First-principles data

Compound; System; Functional; Remark; Result
(110)-oriented silicon in which every top surface atom carries one H atom; "etch step (*Si)SiCl3 → *SiCl + SiCl2(g) (SiCl2 leaving; once the site has reacted with 2 HCl), in-plane cell area of 1.25 nm²"; transition-state theory on r2SCAN+rVV10; "this method missed its lab check on barriers; a higher saddle may lie on the way; a lower path may exist; other bonds change too"; "log10 of the rate constant of crossing the barrier in s⁻¹ (25 °C) -3.0; log10 of the rate constant of crossing the barrier in s⁻¹ (250 °C) 3.8; log10 of the rate constant of crossing the barrier in s⁻¹ (600 °C) 7.4"
gas-phase dissociative electron attachment e⁻ + Y(NH2)(NEtMe)2 → Y(NH2)(NEtMe) + NEtMe⁻; -; PBE0-D3(BJ)//ωB97X-D3(BJ); not checked against measurements; thermochemical threshold energy at 0 K 2.89 eV